First-principles data

- TbS<sub>2</sub> [No. 129]: DFT-r2SCAN plasma energy ħω_p 5.42 eV, v<sub>F</sub>,rms 12.8 ×10⁵ m/s, bulk resistivity × electron mean free path 21.5 ×10⁻¹⁶ Ω m², lowest free-carrier plasma energy 0.21 eV, plasma frequency along the direction where it is highest 6.63 eV, figure of merit ρλ along the optimal transport axis 14.3 ×10⁻¹⁶ Ω m²
- PtTlLiO<sub>4</sub> [No. 74]: DFT-r2SCAN calculated minimum direct band gap with spin-orbit coupling 1.59 eV
- YOsGeSi [P21/m]: DFT-r2SCAN ε<sub>1</sub> at 633 nm 8.5, imaginary dielectric function ε<sub>2</sub>(633 nm) 13
- La2PdGa3Al4 [P-4m2]: DFT-r2SCAN magnitude of the Pd quadrupole coupling constant 89.3 MHz, max. NQR freq. (Pd) 26.8 MHz
- PuSr<sub>3</sub>Na<sub>2</sub>O<sub>6</sub> [No. 12]: DFT-r2SCAN m<sub>h</sub> at 14° to the (001) plane normal 9.5 m_0, hole eff. mass (14° from a) 19 m_0, hole effective mass along the b axis 26 m_0
- Y<sub>3</sub>BS<sub>6</sub> [No. 36]: DFT-HSE06 calculated minimum direct band gap 2.91 eV, calculated E<sub>g</sub> (with SOC) 2.88 eV
- Al<sub>3</sub>Pt<sub>4</sub>Zr<sub>2</sub> [No. 64]: DFT-r2SCAN colour parameter L* 75, CIELAB red-green coordinate a* 5, CIE 1976 b* coordinate 3, metric chroma C*<sub>ab</sub> 6
- AlPd<sub>2</sub>Pr [No. 62]: DFT-r2SCAN electronic density of states at the Fermi level N(E<sub>F</sub>) 0.48 per eV per atom
- Y3RhSn2 [Pnma]: DFT-r2SCAN enthalpy of formation -0.9 eV per atom
- BiSnGa<sub>2</sub> [No. 11]: r2SCAN+rVV10 imaginary part of the interband dielectric function at 3 eV 8.6, imaginary part of the interband dielectric function at 5 eV 3.7
- HgAg<sub>2</sub>SiTe<sub>3</sub>Se [No. 8]: DFT-HSE06 calculated minimum direct band gap 0.93 eV, calculated E<sub>g</sub> (with SOC) 0.80 eV, calculated minimum direct band gap with spin-orbit coupling 0.80 eV
- Sn<sub>4</sub>In<sub>4</sub>Sr [No. 137]: DFT-r2SCAN strontium 4d density of states at the Fermi energy per eV per strontium atom 0.093, indium 5s density of states at the Fermi energy per eV per indium atom 0.038, indium 5p density of states at the Fermi energy per eV per indium atom 0.12, tin 5s density of states at the Fermi energy per eV per tin atom 0.040, tin 5p density of states at the Fermi energy per eV per tin atom 0.17
- IrWNb<sub>6</sub> [No. 38]: DFT-r2SCAN ε<sub>1</sub> at 633 nm -10, imaginary dielectric function ε<sub>2</sub>(633 nm) 29
- Al<sub>3</sub>MgLa<sub>2</sub> [No. 194]: DFT-r2SCAN enthalpy of formation -0.4 eV per atom
- PaScBa<sub>2</sub>O<sub>6</sub> [No. 225]: DFT-r2SCAN principal component of the electric field gradient at the barium site 0.00 ×10²¹ V/m², principal component of the electric field gradient at the scandium site 0.00 ×10²¹ V/m², principal component of the electric field gradient at the protactinium site 0.00 ×10²¹ V/m², principal component of the electric field gradient at the oxygen site -1.52 ×10²¹ V/m², quadrupole asymmetry parameter for oxygen 0.00, magnitude of the O quadrupole coupling constant 0.941 MHz
- W<sub>2</sub>LaCsO<sub>8</sub> [No. 15]: DFT-r2SCAN magnitude of the La quadrupole coupling constant 41.8 MHz, max. NQR freq. (La) 8.47 MHz, principal component of the electric field gradient at the tungsten site 33.0 ×10²¹ V/m², quadrupole asymmetry parameter for tungsten 0.62